When an ordered monolayer of the carboxylic acid C13H10O2 (R-COOH → RCOO* + ½ H2, R = biphenyl-4-yl) on clean Co(0001) (molecules packed at 3.81 per nm², 2 to a cell) is calculated with r2SCAN+rVV10 on rev-vdW-DF2 geometries (remark: not checked against measurements; uncertain by about 0.2 μB), the adsorbate-induced shift in the spin moment of the FM slab is 0.4 μB per molecule.

We ran r2SCAN+rVV10 on rev-vdW-DF2 geometries on an ordered monolayer of the carboxylic acid C12H24O2 (R-COOH → RCOO* + ½ H2, R = undecyl) on clean Ni(111) (molecules packed at 4.81 per nm², 1 to a cell) (remark: not checked against measurements; uncertain by about 0.2 μB) and found that its adsorbate-induced shift in the spin moment of the FM slab is 0.0 μB per molecule.